DFT results

According to LAK on r2SCAN geometries, an In atom (bonded to 6 O; 3.98 Å from the defect) at an O vacancy (charge 0; the missing O was bonded to 2 In, 1 Ga and 1 Zn; nearest metals In at 2.0 Å, In at 2.1 Å, Ga at 2.4 Å, Zn at 2.4 Å and In at 3.2 Å) in amorphous InGaZnO4 (remark: such values missed their lab check, which had only other elements; a learned potential made the glass) has a quadrupole coupling C_Q of ¹¹⁵In of 248 MHz.